Simulation summary

We ran LC-ωPBE-D3(BJ)/SMD//B3LYP-D4 on the breaking of the Si-C bond by H2O attack on Si(OH)3-CH3 (a molecular model of low-k organosilicate) in aqueous media (1 M etchant, no further explicit water, direct path not via an adduct) (remark: this method missed its lab check; the change with temperature is unreliable) and found that its log10 of the Eyring rate per bond in s⁻¹ (80 °C, in pure water) is -19.2 and its log10 of the Eyring rate per bond in s⁻¹ (160 °C, in pure water) is -14.2.